{"formula": "Ni2AuSn2", "sg": "P3m1", "case": "at 9 GPa", "xc": "r2SCAN meta-GGA", "computed band gap Eg [eV]": 0.00}
{"formula": "LaAgSe2", "sg": "P2/m, No. 10", "xc": "r2SCAN meta-GGA", "direction-averaged hole mass mh (harmonic mean) [mₑ]": 0.502}
{"formula": "Hf4NiSi", "sg": "I422, No. 97", "xc": "r2SCAN meta-GGA", "cell volume per atom [Å³/atom]": 18.2}
{"formula": "SrAg5Cd", "sg": "I-4m2, No. 119", "xc": "GGA-PBEsol", "C33 [GPa]": 140.7, "C44 [GPa]": 18.87, "VRH Poisson's ratio": 0.362, "longitudinal acoustic velocity (polycrystalline average) [km/s]": 3.546, "transverse acoustic velocity vT in polycrystalline form [km/s]": 1.649, "Debye temperature from elastic constants [K]": 203.3}
{"formula": "rutile GeO2", "sg": "P42/mnm", "case": "+2% biaxial strain in the (110) plane, other dimensions held", "expt.": "unstrained GeO2 (rutile, P42/mnm): band gap 4.68 eV", "xc": "HSE06 hybrid DFT", "computed minimum vertical band gap [eV]": 3.069}
{"formula": "Mo2CuRh", "sg": "I4/mmm, No. 139", "case": "with the lattice vectors of Mo2IrRh", "xc": "HSE06 hybrid DFT", "computed band gap Eg [eV]": 0.00}
{"formula": "CrO", "sg": "P42/mmc, No. 131", "xc": "LDA+U", "remark": "not the ground state", "magnetization M [μB/atom]": 1.97}
{"formula": "TiSiC2", "sg": "P63mc, No. 186", "case": "(10-10) in-plane biaxial strain of -4.5%", "xc": "DD-r2SCANH", "computed minimum vertical band gap [eV]": 1.528}
{"formula": "CaPb2SnTe4", "sg": "P4/mmm, No. 123", "case": "(001) in-plane biaxial strain of +2.4%", "xc": "r2SCAN meta-GGA", "cell volume per atom [Å³/atom]": 35.4}
{"formula": "HfNiP", "sg": "P-6m2", "xc": "r2SCAN meta-GGA", "room-temperature resistivity [μΩ cm]": 45.1}
{"formula": "ordered Ba0.5Ca0.5As", "sg": "P-6m2, No. 187", "case": "-2% strain applied along the [1-100] axis", "xc": "DFT-LDA", "cell volume per atom [Å³/atom]": 29.1}
{"formula": "In2HfO5", "sg": "Cmcm, No. 63", "xc": "r2SCAN meta-GGA", "cell volume per atom [Å³/atom]": 14.3}